Simulation summary

With r2SCAN+D3(BJ), we obtain for TaSeS (Cm) an E$_{form}$ of -1.08 eV per atom.
Calculations on Hf2CrZn (P4/mmm) with MACE-MPA-0 (machine-learned potential) yield an E$_{form}$ of -0.07 eV per atom.
Calculations on cubic CoGaMn$_2$ (F$\bar{4}$3m, No. 216) with DFT-r2SCAN (remark: doubtful: two programs disagree under PBEsol) yield a n(589 nm) of 3.047, an Im(ñ) at 589 nm of 2.639 and an Im(ñ) at 193 nm of 1.909.
With PBEsol+DMFT, we obtain for trigonal AlGa$_2$Ni$_2$ (P$\bar{3}$m1, No. 164) a largest lasting magnetic moment of any d shell in the paramagnetic regime of 0.027 μB, a maximum equal-time d-shell moment of 0.952 μB and a quasiparticle mass enhancement 1/Z of 1.123.